A Pb-for-In substitution (PbIn) in tetragonal InO (I4/mmm) (x_Pb = 5.56%) was studied in DFT-r2SCAN (remark: doubtful), where its total spin magnetic moment of the cell equals 0.259 Bohr magnetons and its max. atomic spin moment ms equals 0.029 Bohr magnetons.

Within r2SCAN+SOC, the (010) facet of orthorhombic Y₃Si (Pnma) (thickness t = 13.6 Å) (remark: doubtful: it includes the strain energy of another functional's geometry) is found to have a surface energy γ of 1.2 J/m2.

Within DFT-r2SCAN, the (111) facet of cubic RuIr₃ (Pm3̄m) (thickness t = 6.6 Å) is found to have an average DOS within approximately ±0.2 eV of the Fermi level of 1.188 states/eV per atom.

tetragonal Ca₅Mg₄Y (P4/mmm) was studied in optB88-vdW, where its average DOS within approximately ±0.2 eV of the Fermi level equals 1.171 states/eV per atom.

Within DFT-HSE06, cubic Cu₇Zn (Fm3̄m) is found to have an average DOS within approximately ±0.4 eV of the Fermi level of 0.220 states/eV per atom.

Within DFT-PBEsol, a (010) film of LuYO4 (about 7 Å thick (on the ordered crystal's own axes), with Sc for the outermost Lu) is found to have a theoretical minimum direct band gap of 2.808 eV.

monoclinic AlGa₇C₆ (Pm) was studied in HLE16, where its theoretical bandgap energy equals 0.9 eV.

Within DFT-PBEsol, a neutral H interstitial in Ta2WMoP4 (P-6m2) (32-atom cell, from the pure elements) is found to have an E_form of 0.1 eV.

Within r2SCAN+rVV10, Ag8CuIn5 (P3m1) is found to have an average DOS within approximately ±0.4 eV of the Fermi level of 0.305 states/eV per atom.

tetragonal Pd₂Ni (I4/mmm) was studied in MEAM (force field), where its Voigt–Reuss–Hill shear modulus equals 59.37 GPa, its Young's modulus (Voigt–Reuss–Hill average) equals 161.3 GPa, its elastic constant C11 equals 289.9 GPa, its elastic constant C12 equals 122.2 GPa, its elastic constant C13 equals 163.8 GPa and its elastic constant C33 equals 227.9 GPa.

triclinic Co₄Cu₃Ag₃Al₄ (P1̄) was studied in MACE-MPA-0 (machine-learned potential), where its bulk modulus B0 equals 121 GPa.

Within DFT-PBEsol, a Mo-for-Ti substitution (MoTi) in orthorhombic Ti₂Co₃Al (Cmmm) (1 out of 8) is found to have an average DOS within approximately ±0.4 eV of the Fermi level of 0.783 states/eV per atom, a near-EF spin polarization of 19.90 %, a total spin magnetic moment of the cell of 9.373 Bohr magnetons and a max. atomic spin moment ms of 0.955 Bohr magnetons.